DFT results

reaction AuI2⁺(g) → AuI(g) + I⁺(g) by ωB97M-V//ωB97X-D3(BJ) (remark: not checked against measurements; a ground state's spin is unsure) => fragmentation energy at 0 K 3.33 eV
gas-phase reaction PtO(OH)⁻ → Pt(OH)⁻ + O by ωB97M-V//ωB97X-D3(BJ) (remark: not checked against measurements) => fragmentation energy at 0 K 5.29 eV